{"compound": "haydeeite (Cu₃Mg(OH)₆Cl₂)", "method": "r²SCAN+U+rVV10", "shortest O–H distance [Å]": 0.97, "shortest Cu–O distance [Å]": 1.97, "shortest Mg–O distance [Å]": 2.09, "shortest H–Cl distance [Å]": 2.27}
{"compound": "ordered LaSe₀.₈S₀.₂", "space_group": "I4/mmm", "method": "r²SCAN+rVV10", "shortest La–S distance [Å]": 2.92, "shortest La–Se distance [Å]": 3.02}
{"compound": "Y₃RhGa₃", "space_group": "C2/m", "method": "DFT (r2SCAN)", "shortest Rh–Ga distance [Å]": 2.47, "closest Ga–Ga contact distance [Å]": 2.58, "shortest Y–Ga distance [Å]": 2.98}
{"compound": "TaNb2Te6", "space_group": "C2/m", "method": "r²SCAN+rVV10", "shortest Nb–Te distance [Å]": 2.67, "shortest Ta–Te distance [Å]": 2.82}